HSE run on K3F2Br (Immm), (010) surface, 13.1 Å film finished: calculated Eg = 4.86 eV
HSE run on GaRbPH(11-20) surface (P3m1, #156), film thickness 5.9 Å finished: calculated Eg = 2.01 eV